atomic hydrogen adsorbed on iridium (111) with boron preadsorbed at 23.6 atoms/nm², 1.61 nm² of surface per periodic cell by optB88-vdW//rev-vdW-DF2 (remark: the same calculation in rev-vdW-DF2 missed its lab check on clean surfaces; the search may have missed a lower arrangement of the layer) -> formation energy (against H2(g)) -0.69 eV
OH-terminated m-HfO$_{2}$($\bar{1}$11) (terminal OH: 2.3 nm⁻², bridging OH: 2.3 nm⁻²), C atom (in C5H13O2Si; bonded to 2 H, C and Si) of the adsorbed product of the step O-H* + Si(nPr)(OMe)3 → O-Si(nPr)(OMe)2* + MeOH, adsorbate coverage of 0.76 per nm² by PBEsol ΔSCF on r2SCAN+rVV10 geometries (remark: its lab check passed, but had no case like this; the product may have lower forms) -> core-level C 1s binding energy (from the vacuum level of the adsorbate-free surface, calibrated to one measured line) 288.90 eV
amorphous Al$_{2}$O$_{3}$ film surface with an areal OH density of 7.2/nm², reaction O-H* + HfCl4 → O-HfCl3* + HCl at a full inhibitor layer of acetic acid (bound by AcOH + OH* → C2H3O2* + H2O; 5.4 per nm²), less one molecule per cell,, cell footprint 1.11 nm² by r2SCAN+rVV10 (remark: one patch of a glass that a learned potential made; the reference layer relaxed to a lower form; the slab has a lower form) -> Bader charge of the reacting O atom at the transition state -1.52 e, Bader charge of the reacting H atom at the transition state 0.45 e, Bader charge of the reacting Hf atom at the transition state 2.52 e, Bader charge of the reacting Cl atom at the transition state -0.48 e
gas-phase dissociative ionization e⁻ + La(OMe) → La + OCH3⁺ (rearranged) + 2 e⁻ by B2GP-PLYP-D3(BJ)//ωB97X-D3(BJ) (remark: not checked against measurements; spin-contaminated; an atom's spin-orbit lowering may be too small) -> thermochemical threshold energy at 0 K 12.21 eV
N(CH$_{3}$)$_{2}$ ligand loss, Al(N(CH$_{3}$)$_{2}$)(CH$_{3}$)$_{2}$* → Al(CH$_{3}$)$_{2}$* + N(CH$_{3}$)$_{2}$*, on the Al/Sc-terminated (111) face of Al$_{3}$Sc by optB88-vdW//rev-vdW-DF2 (remark: this method puts whole depositions too far uphill) -> reaction energy (each species adsorbed separately) 0.25 eV
L12 VRh$_{3}$ by r²SCAN (remark: not checked against measurements) -> squared Drude plasma energy 31.9 eV²
formation of CoH(CH$_{3}$)(CO)$_{2}$(NO) from Co(CO)$_{2}$(NO) and CH$_{4}$ by gas-phase oxidative addition by ωB97X-D3(BJ) (remark: spin-contaminated; a species has a lower, rearranged form; the path may end in a higher isomer of the product) -> reaction entropy at 298 K and 1 bar -149.1 J/(mol K), zero-point contribution to the reaction enthalpy 2.7 kJ/mol
loss of one O atom from adsorbed CHCCCH$_{2}$CHCO to the Rh(211) surface, leaving CHCCCH$_{2}$CHC* and O* by harmonic transition-state theory on rev-vdW-DF2 (remark: this method missed its lab check on barriers) -> log10 of the forward rate constant in s⁻¹ (200 °C) 2.3, log10 of the forward rate constant in s⁻¹ (300 °C) 4.0, log10 of the forward rate constant in s⁻¹ (400 °C) 5.1, log10 of the backward rate constant in s⁻¹ (300 °C, per site at unit coverages) 0.7
InGaZnO$_{4}$ in a low-density amorphous state at 4.75 g/cm³, O atom (bonded to 1 In, 1 Ga and 1 Zn at 1.82 to 2.13 Å) (the lower in coupling of 2 such), defect-free quenched configuration #2 by HSE06 on r2SCAN geometries (remark: such values missed their lab check; a learned potential made the glass) -> quadrupole coupling C_Q of ¹⁷O 5.48 MHz
AlN in the flat-layer P6_3/mmc-type hexagonal structure (planarity imposed), 16.7% of cation sites occupied by Gd, on a wurtzite-phase (0001) template at +3% epitaxial strain, single quasirandom Al$_{40}$Gd$_{8}$N$_{48}$ supercell by r²SCAN (remark: not checked against measurements) -> lattice constant a 3.329 Å, lattice constant c 4.573 Å
Cu(H$_{2}$O)$_{6}$²⁺ + I⁻ = CuI(H$_{2}$O)$_{4}$⁺ + 2 H$_{2}$O (aqueous) by r2SCAN-D4/SMD//B3LYP-D4 with no outer waters (remark: the same calculation in ωB97M-V/SMD missed its lab check; the method's mean absolute error on like measurements is 8.8 log units) -> log10 of the binding constant at 25 °C 8.5
amorphous Si$_{3}$N$_{4}$ surface with 4.3 NH$_{2}$ nm⁻² and 4.3 NH nm⁻², reaction Ru(tmm)(CO)3 → Ru(tmm)(CO)2* + CO (Ru(tmm)(CO)3 = tricarbonyl(trimethylenemethane)ruthenium) at a full inhibitor layer of acetic acid (bound by AcOH + NH2* → C2H3O2* + NH3; 4.3 per nm²), less one molecule per cell,, cell footprint 1.16 nm² by r2SCAN+rVV10 (remark: one patch of a glass that a learned potential made; the slab has a lower form) -> reacting Ru-N distance at the transition state 2.90 Å, reacting Ru-C distance at the transition state 2.68 Å